{"compound": "oxygen vacancy near the a-La2O3/a-HfO2 interface", "system": "a-HfO2 side, 5.2 Å from interface 2, site with 3 Hf nearest neighbors", "method": "r2SCAN", "remark": "one site in one model; the glass itself may hold the carrier; not converged with the cell's size; the same calculation in HSE06 missed its lab check", "0/-1 trap level above the valence band edge of amorphous La2O3 [eV]": 3.35}
{"compound": "oxygen vacancy near the a-La2O3/a-SiO2 interface", "system": "within non-crystalline SiO2, 6.0 Å from interface no. 1", "method": "HSE06", "remark": "one site in one model; one charge is only metastable; this method missed its lab check", "+1/0 trap level above the valence band edge of amorphous La2O3 [eV]": -0.07, "0/-1 trap level above the valence band edge of amorphous La2O3 [eV]": 6.29, "0/-2 trap level above the valence band edge of amorphous La2O3 [eV]": 5.30}